1. SnSi2Ge3 (010) in No. 44, 6.0 Å thick hydrogen-passivated film: GGA-PBEsol conduction band minimum below the vacuum level 3.25 eV
2. Sc3V3Tl2C2 in P-4m2: MACE-MPA-0 (machine-learned potential) polycrystalline shear modulus in the Voigt-Reuss-Hill approximation 61.32 GPa, Young's modulus E in the Hill approximation 154.1 GPa, elastic tensor component C11 194.8 GPa, elastic tensor component C12 63.56 GPa, elastic tensor component C13 62.37 GPa, elastic tensor component C33 184.6 GPa
3. NiZnAs2Te2 (100) in No. 31, thickness t = 6.5 Å: r²SCAN theoretical VBM–CBM gap 0.00 eV
4. GeAlAsSe (110) in No. 123, thickness t = 10.9 Å: GGA-PBE WF 4.26 eV
5. Cd6ZnS7 in R3, neutral Cd vacancy (site 2 of 2), 28-atom cell: r²SCAN+rVV10 (remark: doubtful: the moment doesn't fit the electron count, so bands are partly filled on this k-mesh) total spin moment per cell 1.25 μB, largest on-site spin moment 0.160 μB
6. NaMo3Se3 (0001) in No. 176, thickness t = 6.8 Å: GGA-PBE WF 4.23 eV
7. BaSr3S6 in No. 44: GGA-PBEsol (remark: doubtful) directional harmonic mean hole mass ⟨1/mh*⟩⁻¹ 1.012 m_0
8. iron(III) niobate (010) in No. 65, thickness t = 6.7 Å: GGA-PBEsol (remark: not the ground state) ionization energy 6.05 eV